Calculated properties

Calculations on europium thiosilicate (space group P2<sub>1</sub>/m, No. 11) with r2SCAN yield a largest atomic magnetic moment of 6.88 μ_B, a saturation magnetisation μ_0M_s of 0.98 T and an energy of the lowest non-ferromagnetic order relative to the ferromagnetic state of 2 meV per magnetic atom.

With r²SCAN+U, we obtain for NaLiFeO<sub>3</sub> (space group Fdd2, No. 43) (remark: the magnetic order is undecided) a largest atomic magnetic moment of 3.95 μ_B, a saturation magnetisation μ_0M_s of 0.20 T and an energy of the lowest non-ferromagnetic order relative to the ferromagnetic state of -10 meV per magnetic atom.